With HSE06 on r2SCAN geometries, we obtain for La₂O₃ (lanthanum(III) oxide) [P-3m1] (A-type structure, uniaxial tension along [2-1-10], all other stress components relaxed) (remark: the same calculation in r2SCAN missed its lab check; in r2SCAN an instability sets in before the peak) an ideal tensile strength estimated at the r2SCAN peak strain of 17.0 GPa.
Calculations on ZrO₂ (zirconium oxide) [Pca2₁] (polar o-phase (b < c < a setting), uniaxial tensile stress along [010], lateral stresses relaxed) with HSE06 on r2SCAN geometries (remark: the same calculation in r2SCAN missed its lab check) yield an ideal tensile strength estimated at the r2SCAN peak strain of 37.2 GPa.